| crystal | space group | system | method | remark | result |
|---|---|---|---|---|---|
| Mn$_5$Al | P4/mmm, #123 | - | LDA | doubtful | density of states within about 0.2 eV of the Fermi level 1.364 states/eV per atom; spin polarisation near the Fermi level 87.65 %; largest spin moment on one atom 2.437 μB |
| CdAgBi | P6$_3$mc, #186 | - | rev-vdW-DF2 | - | energy of formation 0.11 eV per atom |
| CaMg$_2$Pd$_3$ | P4/mmm, #123 | in the CaMg$_2$Ag$_3$ lattice | r²SCAN | - | mean distance to the nearest neighbour 2.911 Å; mean distance from the Pd site to its first shell of neighbours 3.128 Å |
| In$_2$Al$_2$N$_3$As | R3m, #160 | - | HSE06 | - | theoretical band gap 0.00 eV |
| Li$_2$GaO$_2$F | P$\bar{3}$m1, #164 | - | r²SCAN | - | density 4.346 g/cm³; mean distance to the nearest neighbour 2.006 Å; lattice constant a 2.898 Å; lattice constant c 7.070 Å; mean distance from the Ga site to its 6 nearest neighbours 1.995 Å |
| Zr$_6$CN$_5$ | P$\bar{3}$1m, #162 | - | HSE06 | - | density of states within about 0.4 eV of the Fermi level 0.200 states/eV per atom |
| LaYCu$_2$Ga$_6$ | Amm2, #38 | - | r2SCAN+SOC | - | density of states within about 0.2 eV of the Fermi level 0.271 states/eV per atom |
| PdCuGa$_2$ | P4/mmm, #123 | in the PdCuAl$_2$ lattice | HSE06 | doubtful | mean Fermi velocity 12.71 10⁵ m/s |
| NbMoSeTe$_3$ | P3m1, #156 | - | optB88-vdW | doubtful: it includes the strain energy of another functional's geometry | energy of formation -0.44 eV per atom |
| 1T-VS$_2$ | - | - | r2SCAN+rVV10 | - | density of states within about 0.4 eV of the Fermi level 0.536 states/eV per atom; spin polarisation near the Fermi level 71.48 %; largest spin moment on one atom 1.105 μB |
| SrPb2Bi | P4/mmm | - | PET-MAD-S 1.6 (machine-learned potential) | - | energy of formation -0.50 eV per atom |
| K$_2$MgGeS$_4$ | I$\bar{4}$2m, #121 | - | MS-B86bl | - | energy of formation -1.05 eV per atom |
| BiSb$_3$O$_8$ | C2, #5 | under biaxial strain of +1% in the (001) plane | r²SCAN | - | volume 13.1 Å³ per atom |
| Ti$_4$C$_3$N | Cmmm, #65 | - | r²SCAN | doubtful: two programs disagree under PBEsol | energy of formation -1.31 eV per atom |
| Be$_3$HgS$_3$Se | P3m1, #156 | - | BLYP+U | without LO-TO splitting | top optical phonon 597 cm⁻¹ |
| TiMo$_3$S$_6$Te$_2$ | P3m1, #156 | in the ZrMo$_3$S$_6$Te$_2$ lattice | rVV10 | - | lowest optical phonon at the zone centre (negative if imaginary) 12.39 cm⁻¹ |